a 4-layer WSe2 slab in the AbA CaC AbA BaB configuration (sites lettered from the bottom, anions in capitals) was studied in optB86b-vdW (remark: not checked against measurements), where its lattice constant set equal to that of the freestanding monolayer equals 3.297 Å, its binding energy per pair of adjacent layers equals 24.99 meV/Å^2, its electrostatic potential difference (vacuum above minus vacuum below) equals -0.1 mV and its 2D electric polarization along the upward surface normal equals -0.001 pC/m. Within rev-vdW-DF2, a 4-layer MoS2 slab with stacking order AbA BcB CaC AbA (sites lettered from the bottom, anions in capitals) (remark: not checked against measurements) is found to have a lattice constant set equal to that of the freestanding monolayer of 3.163 Å, a binding energy per pair of adjacent layers of 22.66 meV/Å^2, an electrostatic potential difference (vacuum above minus vacuum below) of -189.2 mV and a 2D electric polarization along the upward surface normal of -1.675 pC/m. Within rev-vdW-DF2, few-layer MoSe2 (N = 3) in the AbA BaB AbA configuration (sites lettered from the bottom, anions in capitals) (remark: not checked against measurements) is found to have a lattice constant set equal to that of the freestanding monolayer of 3.294 Å, a binding energy per pair of adjacent layers of 22.97 meV/Å^2, an electrostatic potential difference (vacuum above minus vacuum below) of 0.0 mV and a 2D electric polarization along the upward surface normal of 0.000 pC/m. the AbA CaC AbA BcB stacking configuration of 4-layer WS2 (sites lettered from the bottom, anions in capitals) was studied in LDA (remark: not checked against measurements), where its lattice constant set equal to that of the freestanding monolayer equals 3.131 Å, its electrostatic potential difference (vacuum above minus vacuum below) equals -78.9 mV and its 2D electric polarization along the upward surface normal equals -0.699 pC/m.